First-principles data

Crystal & Symmetry & experiment & Method & Result \\
\hline
SrZnSn$_3$ & I4mm & - & r2SCAN meta-GGA & absorption of a small sphere in water (400 to 700 nm) 10 μm²/μm³; absorption of a small sphere in water (700 to 1350 nm) 4.4 μm²/μm³ \\
YRu2Zn20 & Fd-3m & - & r2SCAN meta-GGA & states at the Fermi level 0.30 per eV per atom \\
Ti$_3$TaGa$_2$N$_2$ & P3m1 & - & r2SCAN meta-GGA & mean Bader basin volume (Ti) 9.7 Å³; mean Bader basin volume (Ta) 14.2 Å³; mean Bader basin volume (Ga) 19.8 Å³; mean Bader basin volume (N) 10.9 Å³ \\
Cs2U3PuO12 & R-3m & - & r2SCAN meta-GGA & hole mass (along c) 39 m_e \\
hcp Sn & - & Sn (grey, Fd-3m): formation enthalpy = -2.1 kJ/mol (relative to white Sn) & r2SCAN meta-GGA & energy of formation 0.2 eV per atom \\
YAg$_2$CuF$_8$ & P$\bar{1}$ & - & r2SCAN+U & nearest neighbours (Cu–F) 1.87 Å; nearest neighbours (Y–F) 2.21 Å; nearest neighbours (Ag–F) 2.23 Å \\
CoPd$_{12}$In$_3$ & P4/mmm & - & r2SCAN meta-GGA & mean Bader charge (Co) 0.57 e; mean Bader charge (Pd) -0.26 e; mean Bader charge (In) 0.85 e \\
Li$_3$TbEr$_2$Se$_6$ & C2/m & - & r2SCAN shifted to the HSE06 gap & refractive index at long wavelengths 2.47; electronic permittivity 6.08; refractive index at 589 nm 2.63; birefringence at long wavelengths 0.110; birefringence at 589 nm 0.150; onset of direct absorption at 1 per μm 3.56 eV \\